First-principles data

Crystal & Symmetry & System & Functional & Spectral reflectance at 250 nm [%] & Plasmonic quality factor −ε$_1$/ε$_2$ at 250 nm & CIELAB L* & a* & Color coordinate b* & Chroma C* \\
\hline
BeAlB & F$\bar{4}$3m, no. 216 & wavelength: 250, thickness: 10 & GGA-PBEsol & 68 & 0.48 & 68 & -2 & -4 & 4 \\
zincblende indium monoantimonide & - & wavelength: 250, thickness: 10 & GGA-PBEsol & 61 & 0.85 & 70 & 4 & 0.00 & 4 \\